DFT results

r2SCAN+U predicts that CrH$_{6}$O$_{6}$Rb$_{3}$(10-14) [R-3c] (outermost layer H, subsurface Rb$_{0.5}$OH$_{2}$ (out of RbO$_{2}$H$_{2}$), Rb$_{0.5}$O (out of RbO$_{2}$H$_{2}$), O and RbCr) has a surface energy of 0.3 J/m².
r2SCAN+rVV10 gives half-Heusler BiPdYb(100) (outermost layer a half layer of Pd, subsurface YbBi) a surface energy of 1.1 J/m².